YPdAu2 (Pmmn), 197Au Mössbauer spectrum
functional: DFT-r2SCAN
quadrupole splitting (Au): -0.97 mm/s
field gradient Vzz (Au): -9.13 ×10²¹ V/m²
field gradient's asymmetry (Au): 0.06

SrIrSn₃ (I4mm), recoil-free γ-ray resonance absorption by iridium-193
functional: DFT-r2SCAN
quadrupole splitting (Ir): -0.02 mm/s

Y₂RhIrGa₄ (Amm2), recoil-free γ-ray resonance absorption by iridium-193
functional: DFT-r2SCAN
quadrupole splitting (Ir): 1.97 mm/s
field gradient Vzz (Ir): 11.1 ×10²¹ V/m²
field gradient's asymmetry (Ir): 1

Ti2Cu2Au (P4/mbm), 197Au Mössbauer spectrum
functional: DFT-r2SCAN
quadrupole splitting (Au): 3.15 mm/s
field gradient Vzz (Au): 29.7 ×10²¹ V/m²
field gradient's asymmetry (Au): 0.00